Simulation summary

Compound & Symmetry & System & Functional & Remark & Result \\
\hline
Cs2Co3S4 & Ibam & - & r2SCAN meta-GGA & - & density 4.29 g/cm^3; energy above the lowest-energy combination of other phases -59 meV per atom; E_coh per atom 3.90 eV/atom \\
Th3Mn2Co2Si4 & Immm & - & r2SCAN meta-GGA & - & total magnetic moment per atom 0.0 μB/atom \\
Ca3HgTl & Pmc21 & compare: mixture & RPBE & - & V_0 (RPBE) 33.42 Å³/atom; RPBE formation energy -0.333 eV/atom \\
SbCl5·H2O & P1 & - & HSE06 hybrid DFT & - & calculated direct band gap 4.07 eV \\
FeOCl-type titanium nitride iodide & - & - & HSE06 hybrid DFT & - & calculated band gap 0.4 eV \\
Zn2AlNbN4 & I-4 & - & r²SCANh & - & atomic volume 12 Å³/atom \\
BaSrBeP2 & C2/m & - & r2SCAN meta-GGA & - & atomic volume 25 Å³/atom \\
Ni3Ge2P & Cmcm & - & r2SCAN meta-GGA & - & formation energy from the elements -0.3 eV/atom \\
MgAlSi & Pnma & - & r2SCAN meta-GGA & - & density 2.51 g/cm^3; energy above the lowest-energy combination of other phases 77 meV per atom; E_coh per atom 3.35 eV/atom; DOS at E_F 0.24 per eV per atom \\
TlBiF6 & Pmn21 & - & r2SCAN meta-GGA & - & modulus of rigidity (G) 37 GPa; E 96 GPa \\
KTi2VO6 & C2/m & element: K, temperature: 600, vacancies: 2 & PET-OMat, by classical dynamics & an upper limit & log10 of the K tracer diffusion coefficient (or its upper bound) at 600 K with 2% K vacancies, from MD with a universal interatomic potential -4.15 cm²/s; log₁₀ K-ion conductivity (or upper bound) at 600 K with 2% K vacancies from MD with a universal interatomic potential 1.16 S/cm \\
SbI3Cl6 & Pmmn & - & HSEsol & - & calculated band gap 2.2 eV \\
rubidium hexafluorotantalate (RbTaF6) & Cmcm & - & r2SCAN meta-GGA & - & calculated band gap 7.3 eV \\
K3Bi2 & C2/c & - & HSE06 hybrid DFT & - & calculated band gap 0.0 eV \\
Eu3Ge4 & Immm & - & DFT (PBE) & - & density 7.05 g/cm^3; energy above the lowest-energy combination of other phases 33 meV per atom; E_coh per atom 3.61 eV/atom; DOS at E_F 0.78 per eV per atom \\
FrCsPdBr4 & Pmmm & - & r²SCAN+rVV10 & - & density 4.44 g/cm^3; energy above the lowest-energy combination of other phases 25 meV per atom \\
beryllium arsenide (Be3As2) & I-42d & - & r²SCANh & - & calculated direct band gap 1.34 eV; density 3.99 g/cm^3 \\
TcI2Cl2 & P2/c & - & r2SCAN meta-GGA & - & atomic volume 35 Å³/atom \\
Cs3Cu3P2 & R-3m & - & HSE06 hybrid DFT & - & calculated band gap 1.9 eV \\
Zr3Cd(100) & Pm-3m & - & r2SCAN meta-GGA & - & specific surface energy 1.6 J/m^2 \\
NiBe5 & F-43m & - & DFT (PBE) & - & formation energy from the elements -0.2 eV/atom \\
vanadyl hydroxide (VO(OH)2) & C2/c & - & r²SCAN+U+rVV10 fit to orders, mean field & - & mean-field Curie temperature from energy mapping 13 K \\
Si2(CN2)N2 & Aea2 & - & DD-r²SCANH & - & calculated band gap 7.2 eV \\
Ni2O(SO4) & I41/amd & - & r²SCAN+U & - & atomic volume 11 Å³/atom \\